Computed values

With r2SCAN+rVV10, we obtain for triclinic Cu2OHCl3 (P-1) a magnetic moment of 0.00 μ_B/atom.
With DFT-r2SCAN, we obtain for monoclinic Co2LiAsO6 (C2/m) a V/N of 10.0 Å³ per atom.